Pd15PtSn4 (P4/mmm); r2SCAN; interband ε2 at 0.5 eV: 101; interband ε2 at 0.75 eV: 64; interband ε2 at 1 eV: 59; interband ε2 at 1.25 eV: 49; interband ε2 at 1.5 eV: 35; interband ε2 at 2 eV: 27